{"formula": "InGeRuO6", "sg": "No. 149", "xc": "DFT (r2SCAN)", "formation energy per atom [eV/atom]": -1.54}
{"formula": "FeO(OH)·H2O", "sg": "No. 1", "xc": "r2SCAN+U+rVV10", "G [GPa]": 32, "Young modulus [GPa]": 83}
{"formula": "LiCuMgCrO4", "sg": "P2/m", "xc": "r2SCAN+U", "G [GPa]": 83, "Young modulus [GPa]": 210}
{"formula": "Ir2WO6 (iridium tungsten oxide)", "sg": "No. 60", "case": "(110) surface plane", "xc": "DFT (r2SCAN)", "surface energy γ [J/m²]": 1.52}
{"formula": "MoSn3As6 (molybdenum tin arsenide)", "sg": "No. 4", "xc": "r2SCAN+rVV10", "calculated density [g/cm³]": 6.89, "energy above the lowest-energy combination of other phases [meV atom⁻¹]": 68, "energy of cohesion [eV/atom]": 3.56, "DOS at the Fermi level [per eV per atom]": 0.28}
{"formula": "Ge5C2F2", "sg": "P-1", "xc": "r2SCAN+rVV10", "cell volume per atom [Å^3/atom]": 17.6}
{"formula": "BN", "sg": "No. 194", "xc": "DFT (r2SCAN)", "calculated density [g/cm³]": 2.21, "energy above the lowest-energy combination of other phases [meV atom⁻¹]": -1241, "energy of cohesion [eV/atom]": 6.87, "measured": "density = 2.25 g/cm³ (layered, graphite-like), cohesive energy = 6.6 eV per atom (hexagonal)"}
{"formula": "BaRuF5 (barium ruthenium fluoride)", "sg": "No. 19", "xc": "r2SCAN+U", "theoretical E_g [eV]": 2.53}
{"formula": "MgV2O4 (magnesium vanadium oxide)", "sg": "No. 88", "xc": "r2SCAN+U", "calculated density [g/cm³]": 4.22, "energy above the lowest-energy combination of other phases [meV atom⁻¹]": -32, "measured": "MgV2O4 (magnesiocoulsonite, spinel, Fd-3m): density = 4.31 g/cm³ (natural mineral)"}
{"formula": "Na3Os5Pb2", "sg": "P-1", "case": "no spin", "xc": "DFT (r2SCAN)", "cell volume per atom [Å^3/atom]": 21.8}
{"formula": "TaGa2Ge2 (tantalum gallium germanide)", "sg": "No. 99", "xc": "DFT (r2SCAN)", "magnetic moment per atom [μB/atom]": 0.00}
{"formula": "Ca2MgO3 (calcium magnesium oxide)", "sg": "No. 11", "xc": "DFT (r2SCAN)", "calculated density [g/cm³]": 3.43, "energy above the lowest-energy combination of other phases [meV atom⁻¹]": 85, "energy of cohesion [eV/atom]": 5.45}
{"formula": "Mo3Ge2 (molybdenum germanide)", "sg": "No. 2", "xc": "DFT (r2SCAN)", "formation energy per atom [eV/atom]": -0.07}
{"formula": "alpha-Rh2As", "case": "start: r²SCAN", "xc": "G₀W₀@r2SCAN", "hot-electron lifetime at 2 eV (G0W0) [fs]": 11.3, "G0W0 electron inelastic mean free path at 2 eV [nm]": 7.1, "G0W0 hole lifetime at 2 eV [fs]": 5.4, "hot-hole inelastic mean free path λ_h at 2 eV from one-shot GW [nm]": 1.6, "G0W0 electron inelastic mean free path at 5 eV [nm]": 2.2}
{"formula": "Na4Fe3OsO12 (sodium iron osmium oxide)", "sg": "No. 2", "xc": "r2SCAN+U", "cell volume per atom [Å^3/atom]": 10.6}
{"formula": "Ti3MoN5 (titanium molybdenum nitride)", "sg": "No. 187", "xc": "DFT (r2SCAN)", "formation energy per atom [eV/atom]": -1.20}